{"formula": "tetragonal Ir4FeLa2Si3", "sg": "P-4m2", "xc": "DFT (r2SCAN)", "remark": "not the ground state", "lowest Γ-point phonon frequency excluding acoustic modes (imaginary reported as negative) [cm-1]": 73.02}
{"formula": "SrMgPd2Hg", "sg": "I-4m2", "xc": "DFT-PBEsol", "lowest Γ-point phonon frequency excluding acoustic modes (imaginary reported as negative) [cm-1]": 72.57}